Calculated properties

1. C (space group Fd-3m), N on C's site, neutral, 1 unpaired electron: r2SCAN meta-GGA distance from N to C (the 3 nearest C) 1.47 Å, stretching force constant between N and C (the 3 nearest C) 14.8 eV/Å², distance from N to C (the 4th nearest C) 2.04 Å, stretching force constant between N and C (the 4th nearest C) 6.5 eV/Å²
2. 3C-SiC (space group F-43m), N at an interstitial site, electrically neutral, paramagnetic with 1 unpaired e⁻: HSE06 hybrid DFT (remark: from a small supercell, whose images affect the defect strongly) distance from N to C (the nearest C) 1.38 Å, stretching force constant between N and C (the nearest C) 37.4 eV/Å², distance from N to Si (the 2 nearest Si) 1.69 Å, stretching force constant between N and Si (the 2 nearest Si) 21.3 eV/Å²